Simulation summary

TiN(111) slab with NH groups filling all the positions that would continue the N sublattice, reaction Mo(CO)6 → Mo(CO)5* + CO, slab cell with a surface area of 0.93 nm² by RPBE//r2SCAN+rVV10 (remark: r2SCAN+rVV10 missed its lab check on barriers; a lower path may exist) -> activation barrier (from the adsorbed state) 1.49 eV, transition-state energy (relative to the separated reactants) 1.71 eV
a-HfO2 with an OH site density of 6.7 sites/nm², reaction O-H* + LaCp3 → O-La(C5H5)2* + CpH (LaCp3 = tris(cyclopentadienyl)lanthanum), slab cell with a surface area of 1.19 nm² by r2SCAN+rVV10 (remark: this method missed its lab check on barriers; one patch of a glass that a learned potential made) -> activation barrier (from the adsorbed state) 0.49 eV, transition-state energy (relative to the separated reactants) -1.13 eV
α-cristobalite SiO2(101) with 4.9 NH2 per nm², reaction N-H* + Hf(MeCp)2Me(OMe) → N-Hf(MeCp)2(OMe)* + CH4 (Hf(MeCp)2Me(OMe) = methoxo(methyl)bis(methylcyclopentadienyl)hafnium), 1.63 nm² cell by optB88-vdW//r2SCAN+rVV10 (remark: r2SCAN+rVV10 missed its lab check on barriers; the slab has a lower form; the surface is metastable, as it has a lower form) -> activation barrier (from the adsorbed state) 1.39 eV, transition-state energy (relative to the separated reactants) 0.24 eV
amorphous Si3N4 with 4.3 NH2 and 4.3 NH per nm², carrying the product of N-H* + Ru(EtCp)(NC4H4) → N-Ru(EtCp)* + pyrrole, reaction Ru(EtCp)* + H2 → RuH* + EtCpH, slab cell with a surface area of 1.16 nm² by optB88-vdW//r2SCAN+rVV10 (remark: not checked against measurements; a lower path may exist; its edge-sharing tetrahedra may be unusually reactive; one patch of a glass that a learned potential made; the precursor's own reaction is doubtful; the saddle covers only part of the step; the slab has a lower form) -> activation barrier (from the adsorbed state) 0.89 eV, transition-state energy (relative to the separated reactants) 0.76 eV